Calculated properties

Compound, Symmetry, Case, Method, Remark, Result
rhombohedral NaAg2InCl6, R3, -, HSE06, -, ΔHf -1.13 eV/atom
Ge4S2SeTe, Cm, at 1.5 GPa, PBEsol, -, mean atomic volume 21.1 A^3/atom
orthorhombic TlCu2Bi, Pmmn, -, PBEsol, -, electronic density of states near the Fermi level (within about 0.2 eV) 0.364 states/eV per atom; G_VRH 30.33 GPa; Young's modulus E in the Hill approximation 80.45 GPa; ν (Hill average) 0.326; longitudinal sound speed in the polycrystalline material 3.241 km/s; polycrystalline transverse sound velocity 1.646 km/s
BiSbTe2I2, Pm, -, rVV10, without LO-TO splitting, highest-frequency Γ mode without LO–TO splitting 157 cm-1